| crystal | case | theory | remark | distance from the projectile to its nearest atom (at 0.8 fs) [Å] | distance from the projectile to its nearest atom (at 5 fs) [Å] | distance from the projectile to its nearest atom (at 9.2 fs) [Å] | distance from the projectile to its nearest atom (at 13.6 fs) [Å] | distance from the projectile to its nearest atom (at 18.5 fs) [Å] | distance from the projectile to its nearest atom (at 25.2 fs) [Å] |
|---|---|---|---|---|---|---|---|---|---|
| fluorinated monoclinic HfO2(-111), with 18.3 F per nm², after adding 6.1 HF per nm² | one impact of a neutral 50 eV Ar atom, incident along the normal, aimed at a point 0.1 Å from the highest Hf atom, on a line that passes 1.11 Å from F 1.6 Å above the top and 1.72 Å from F 1.2 Å above the top, slab at 0 K, depths below the host's highest atom, negative above it | r2SCAN molecular dynamics | one trajectory, not a mean | 3.22 | 2.62 | 2.06 | 1.64 | 1.67 | 1.55 |